Task: estimate the r²SCAN result for LaYC4 (space group C2/m).
Answer: real part of the dielectric function at 633 nm -6.2 and imaginary part of the dielectric function at 633 nm 1.1

Task: estimate the r²SCAN result for Nb2IrGa (space group Pmmm).
Answer: real part of the dielectric function at 633 nm 4.0 and imaginary part of the dielectric function at 633 nm 21

Q: What does r²SCAN give for ScGa2 (space group Imma)?
A: The real part of the dielectric function at 633 nm is 7.1 and the imaginary part of the dielectric function at 633 nm is 21.

Q: What does r²SCAN give for PdMgLa (space group Pnma)?
A: The real part of the dielectric function at 633 nm is -5.1 and the imaginary part of the dielectric function at 633 nm is 15.

Task: estimate the r²SCAN result for NbTi₂HfN₄ (space group P2/m).
Answer: real part of the dielectric function at 633 nm -14 and imaginary part of the dielectric function at 633 nm 3.9

Task: estimate the r²SCAN result for TiCuS₃ (space group Pnma).
Answer: real part of the dielectric function at 633 nm 8.8 and imaginary part of the dielectric function at 633 nm 8.0

Q: What does r²SCAN give for TiGeAs (space group P4/nmm)?
A: The real part of the dielectric function at 633 nm is 18 and the imaginary part of the dielectric function at 633 nm is 19.

Q: What does r²SCAN give for Ca6ZnIn (space group I4/mmm)?
A: The real part of the dielectric function at 633 nm is -9.4 and the imaginary part of the dielectric function at 633 nm is 4.7.

Q: What does r²SCAN give for NiZrSi (space group Pnma)?
A: The real part of the dielectric function at 633 nm is 4.0 and the imaginary part of the dielectric function at 633 nm is 22.

Q: What does r²SCAN give for NiCu3Au4 (space group Pmmm)?
A: The real part of the dielectric function at 633 nm is -13 and the imaginary part of the dielectric function at 633 nm is 13.

Task: estimate the r²SCAN result for Ga₂AgSr (space group R3̄m).
Answer: real part of the dielectric function at 633 nm -4.6 and imaginary part of the dielectric function at 633 nm 9.5

Q: What does r²SCAN give for GaNbLa (space group P4/nmm)?
A: The real part of the dielectric function at 633 nm is 4.5 and the imaginary part of the dielectric function at 633 nm is 20.

Task: estimate the r²SCAN result for IrRh₅Ta₄ (space group P1̄).
Answer: real part of the dielectric function at 633 nm 4.4 and imaginary part of the dielectric function at 633 nm 30

Q: What does r²SCAN give for Zn₂Pt₃Ac (space group P6/mmm)?
A: The real part of the dielectric function at 633 nm is -3.1 and the imaginary part of the dielectric function at 633 nm is 17.

Q: What does r²SCAN give for Au6GaBi (space group P4/mmm)?
A: The real part of the dielectric function at 633 nm is -18 and the imaginary part of the dielectric function at 633 nm is 22.

Q: What does r²SCAN give for Al₂NbZr (space group Pnma)?
A: The real part of the dielectric function at 633 nm is 2.0 and the imaginary part of the dielectric function at 633 nm is 21.

Task: estimate the r²SCAN result for IrMgCaGe₂ (space group I4̄m2).
Answer: real part of the dielectric function at 633 nm 2.8 and imaginary part of the dielectric function at 633 nm 12

Task: estimate the r²SCAN result for LaPt2Al (space group Pnma).
Answer: real part of the dielectric function at 633 nm 0.16 and imaginary part of the dielectric function at 633 nm 23

Q: What does r²SCAN give for SnFe₅ (space group Cmmm)?
A: The real part of the dielectric function at 633 nm is -4.5 and the imaginary part of the dielectric function at 633 nm is 18.

Q: What does r²SCAN give for RhMoNb₁₄ (space group P4/mmm)?
A: The real part of the dielectric function at 633 nm is -7.9 and the imaginary part of the dielectric function at 633 nm is 28.

Task: estimate the r²SCAN result for AgPt₄Sr₂As₃ (space group P4̄m2).
Answer: real part of the dielectric function at 633 nm 2.2 and imaginary part of the dielectric function at 633 nm 15

Task: estimate the r²SCAN result for Al₃Ru₂La₃ (space group C2/m).
Answer: real part of the dielectric function at 633 nm 0.05 and imaginary part of the dielectric function at 633 nm 23

Task: estimate the r²SCAN result for Y₈Si₁₁ (space group Imm2).
Answer: real part of the dielectric function at 633 nm 0.34 and imaginary part of the dielectric function at 633 nm 23

Q: What does r²SCAN give for CdNi₄Li (space group F4̄3m)?
A: The real part of the dielectric function at 633 nm is -9.8 and the imaginary part of the dielectric function at 633 nm is 19.